Computed values

Compound & Symmetry & Case & Functional & Remark & Defect formation energy [eV] \\
\hline
Ag2Ga2STe3 & C2 & neutral Ga vacancy, 32-atom cell, from the pure elements & OFR2 & doubtful: it includes the strain energy of another functional's geometry & 2.81 \\
Ba3Ti2SnO9 & Cmm2 & neutral Ti vacancy, 30-atom cell, from the pure elements & GGA-PBEsol & - & 15.16 \\
Ba2Pt4InSn & No. 164 & neutral V_Pt (next to 3 In and 3 Pt), pure-element reservoirs, 32-atom supercell & HSE & doubtful: it includes the strain energy of another functional's geometry & 0.97 \\
TiMoCu & No. 129 & neutral Ti_Cu, pure-element reservoirs, 24-atom supercell & vdW-DF3-opt1 & doubtful: it includes the strain energy of another functional's geometry & 1.09 \\
Ni3Sb & No. 223 & neutral Sb_Ni, 32-atom cell, Ni-rich growth conditions & WC & doubtful: it includes the strain energy of another functional's geometry & 2.02 \\
RuCo3Cu2 & No. 38 & neutral V_Co (next to 4 Co, 4 Cu and 4 Ru), pure-element reservoirs, 36-atom supercell & SevenNet-l3i5 (machine-learned potential) & - & 0.89 \\
Mo4S3Se3Te2 & No. 8 & neutral V_S (site 3 of 3), pure-element reservoirs, 24-atom supercell & r2SCAN+D3(BJ) & - & 3.58 \\
IrAl6Si2 & No. 157 & neutral Ir_Al (4-fold site), pure-element reservoirs, 27-atom supercell & GGA-PBEsol & - & -0.49 \\